Computed values

When the Zr–O cleavage reaction Zr(OH)3–OSi(OH)3 + HF + H3O⁺ in water (zirconium silicate cluster model) (3 additional explicit water molecules, 1 M preassociated etchant, incoming ligand binds to the metal first) is calculated with LC-ωPBE-D3(BJ)/SMD//B3LYP-D4 (remark: this method missed its lab check; the change with temperature is unreliable; the metal has fewer neighbors than in many solids, so may react far more easily than its film; the metal may hold too few waters; ωB97M-V's barriers on metals are below measured ones; forms with a further bridge, which can be much lower, were left out), the log10 of the Eyring rate per bond in s⁻¹ (80 °C, 1 mol/L of preassociated etchant) is 3.4.